* gaseous Mo(OMe)3, name: trimethoxomolybdenum: binary-encounter-Bethe (BEB) theory on Hartree-Fock orbitals with an ωB97M-V threshold (remark: not checked against measurements; Hartree-Fock's electronic state may differ from DFT's) total electron-impact ionization cross section Q_ion(50 eV) 15.5 Å², total electron-impact ionization cross section Q_ion(70 eV) 17.0 Å², total electron-impact ionization cross section Q_ion(100 eV) 17.1 Å², total electron-impact ionization cross section Q_ion(200 eV) 14.2 Å², total electron-impact ionization cross section Q_ion(500 eV) 8.67 Å², total electron-impact ionization cross section Q_ion(1000 eV) 5.33 Å²
* gaseous SiClBr2I, name: dibromochloroiodosilane: binary-encounter-Bethe (BEB) theory on Hartree-Fock orbitals with an ωB97M-V threshold (remark: not checked against measurements) total electron-impact ionization cross section Q_ion(70 eV) 18.0 Å², total electron-impact ionization cross section Q_ion(100 eV) 16.8 Å², total electron-impact ionization cross section Q_ion(200 eV) 12.6 Å², total electron-impact ionization cross section Q_ion(500 eV) 7.01 Å², total electron-impact ionization cross section Q_ion(1000 eV) 4.16 Å²
* gas-phase reaction BiH2(vinyl) → BiH2 + vinyl: a collision-limit estimate on r2SCAN-D4//PBE0-D3(BJ) (remark: not checked against measurements) upper bound on log10(k∞/s⁻¹) at 200 °C -5.2, upper bound on log10(k∞/s⁻¹) at 300 °C -1.1, upper bound on log10(k∞/s⁻¹) at 400 °C 1.7
* amorphous In-Ga-Zn oxide (In:Ga:Zn = 3:1:1), O atom (bonded to 3 In and 1 Ga; 3.12 Å from the defect) at an O vacancy (charge 0; the missing O was bonded to 1 In and 2 Ga; nearest metals Ga at 1.6 Å, In at 1.7 Å, Ga at 2.4 Å, Zn at 2.6 Å and In at 3.4 Å): r²SCAN (remark: such values missed their lab check; a learned potential made the glass) ¹⁷O quadrupolar coupling constant C_Q 3.52 MHz, asymmetry parameter of the nuclear quadrupole interaction 0.64